First-principles data

Y2Sc2CSb2 in No. 139, (100) surface plane, t_film = 4.4 Å | DFT-HSE06 | computed bandgap: 0.00 eV
Rb2Co2NiS4 in No. 69, (110) surface plane, t_film = 4.9 Å | vdW-DF2 (remark: doubtful: the gap is so narrow that the bands may be crossed or inverted) | computed bandgap: 0.09 eV
SnGeO3 in P21/c, sheet, 1 layer | DFT-r2SCAN | computed bandgap: 2.82 eV
Sc5Cu4Al, (101) film, about 13 Å thick ({510} on the underlying cubic axes), with Au for the outermost Cu | DFT-HSE06 | computed bandgap: 0.00 eV
Rb3Mn2Br7 in No. 139, (100) surface plane, t_film = 7.9 Å | HISS (remark: not the ground state) | computed bandgap: 3.78 eV
MgCdTe2 in No. 26, (110) surface plane, t_film = 11.9 Å | DFT-r2SCAN | computed bandgap: 2.30 eV
PtCuAl4 in No. 12 | HSEsol | computed bandgap: 0.00 eV
CrTiZrN3 in No. 107, (110) surface plane, t_film = 8.7 Å | HSE12 | computed bandgap: 0.00 eV
Ti2Pt3Cu3 in No. 155, (10-10) surface plane, t_film = 6.1 Å | DFT-HSE06 | computed bandgap: 0.00 eV
KSrCaBiO5 in No. 44 | DD-RSH-CAM | computed bandgap: 4.60 eV
IrBr3 in No. 12 | DFT-HSE06 | computed bandgap: 2.76 eV
Ta2Mn3Si in No. 194 | HISS | computed bandgap: 0.00 eV
Ca2CdI6 in No. 12, 2D slab, thickness of 2 layers | r2SCAN+D3(BJ)-ATM | computed bandgap: 3.21 eV
Ir3CoSi2 in No. 26 | DFT-r2SCAN | computed bandgap: 0.00 eV
Sr2Ag2In in C2/c, (010) surface, 9.1 Å film | DFT-HSE06 | computed bandgap: 0.00 eV
Sc3Ru2Al in No. 123, (101) surface plane, t_film = 12.3 Å | DFT-HSE06 | computed bandgap: 0.00 eV
Ca3In2As4 in No. 12 | DFT-HSE06 | computed bandgap: 1.09 eV
L12-ordered Au3Cu, (311) surface plane, t_film = 6.0 Å | WC | computed bandgap: 0.00 eV [measured: bulk Au3Cu (ordered L1_2, Pm-3m): band gap = 0 eV (metallic, no gap)]
SiSn in No. 95, (001) surface plane, H-terminated 8.9 Å slab | DFT-HSE06 | computed bandgap: 1.88 eV
Cs2AgVS4 in No. 70, (010) surface plane, t_film = 13.9 Å | DFT-HSE06 | computed bandgap: 2.01 eV
Zn4STe3 in No. 121, (100) surface plane, t_film = 5.9 Å | DFT-r2SCAN | computed bandgap: 1.62 eV
Po in No. 221, (111) surface plane, t_film = 11.4 Å | HSE12s | computed bandgap: 0.00 eV [measured: bulk Po (Pm-3m): band gap = 0 eV (metallic, no gap)]
orthorhombic perovskite CaVO3 | DFT-HSE06 | computed bandgap: 0.00 eV
CrAlSe3 in P21/m | DFT-HSE06 | computed bandgap: 1.62 eV